First-principles data

* hafnium digermanide (HfGe2) (Cmcm, No. 63): r²SCAN mass density 10.07 g cm⁻³, decomposition energy (negative if stable) -20 meV atom⁻¹, cohesive energy 5.19 eV/atom, density of states at the Fermi level 0.26 per eV per atom
* LuCo2B2 (I4/mmm, No. 139): r²SCAN mass density 9.47 g cm⁻³, decomposition energy (negative if stable) -33 meV atom⁻¹, cohesive energy 5.77 eV/atom, density of states at the Fermi level 0.31 per eV per atom
* Ra2ZrSe4 (Pnma): r2SCAN+rVV10 mass density 5.94 g cm⁻³, decomposition energy (negative if stable) 76 meV atom⁻¹, cohesive energy 4.82 eV/atom
* BaInSnH (P3m1, No. 156): r²SCAN mass density 5.75 g cm⁻³, decomposition energy (negative if stable) -27 meV atom⁻¹, cohesive energy 3.10 eV/atom
* TaOCl3 (P42/mnm): r²SCAN mass density 4.13 g cm⁻³, decomposition energy (negative if stable) -11 meV atom⁻¹, cohesive energy 4.97 eV/atom
* SrPbAlNbO6 (P42/mmc, No. 131): r²SCAN mass density 7.10 g cm⁻³, decomposition energy (negative if stable) 22 meV atom⁻¹, cohesive energy 5.99 eV/atom
* MgIr4GaAl2 (P4/mmm): r²SCAN mass density 13.81 g cm⁻³, decomposition energy (negative if stable) 16 meV atom⁻¹, density of states at the Fermi level 0.13 per eV per atom
* Ca2SbO3(OH)3 (Pmn21, No. 31): r²SCAN mass density 3.89 g cm⁻³, decomposition energy (negative if stable) -2 meV atom⁻¹, cohesive energy 4.62 eV/atom
* NiPtTe2 (R3m, No. 160): r2SCAN+rVV10 mass density 9.42 g cm⁻³, decomposition energy (negative if stable) 133 meV atom⁻¹, cohesive energy 4.20 eV/atom, density of states at the Fermi level 0.59 per eV per atom
* Li2PtCd (F-43m, No. 216): r²SCAN mass density 8.45 g cm⁻³, decomposition energy (negative if stable) -3 meV atom⁻¹, cohesive energy 2.96 eV/atom, density of states at the Fermi level 0.29 per eV per atom
* Ti3Ni16Ru4P6 (C2, No. 5): r²SCAN mass density 8.09 g cm⁻³, decomposition energy (negative if stable) 7 meV atom⁻¹, cohesive energy 5.17 eV/atom, density of states at the Fermi level 0.55 per eV per atom
* L12 Pt3Sn (Pm-3m, No. 221): LDA mass density 18.55 g cm⁻³, density of states at the Fermi level 0.31 per eV per atom